DFT results

[HSE06] cubic Y2O3 (Ia-3), Ca on Y's site next to Ca on Y's site, charge -1, spin 1/2, on the Y site with 6 O at a mean 2.28 Å and the Y site with 6 O at a mean 2.28 Å, about C1 symmetry, nucleus: Ca with 6 O at 2.30 to 2.49 Å, part of the defect, 2.49 Å from the atom with the most spin (remark: this charge is never the stable one; the isotropic part lacks core polarization): A_iso(⁴³Ca) = 1.43 MHz, anisotropic ⁴³Ca hyperfine constant b (A∥ = a + 2b) = -0.24 MHz
[DD-PBE0 on HSE06 geometries] monoclinic ZrO2 (P21/c), Ca on Zr's site next to Cl on O's site, charge 0, spin 1/2, on the O site with 3 Zr at a mean 2.09 Å, about C1 symmetry, nucleus: Ca with 6 O at 2.17 to 2.44 Å and 1 Cl at 2.59 Å, part of the defect, 2.31 Å from the atom with the most spin (remark: this charge is never the stable one; the isotropic part lacks core polarization): A_iso(⁴³Ca) = 2.62 MHz, anisotropic ⁴³Ca hyperfine constant b (A∥ = a + 2b) = -0.36 MHz
[r2SCAN on HSE06 geometries] w-AlN, Ca(Al), charge 0, spin 1/2, about Cs symmetry, nucleus: Ca with 5 N at 2.18 to 2.91 Å, part of the defect, 2.22 Å from the atom with the most spin (remark: the isotropic part lacks core polarization): A_iso(⁴³Ca) = -4.02 MHz, anisotropic ⁴³Ca hyperfine constant b (A∥ = a + 2b) = -8.49 MHz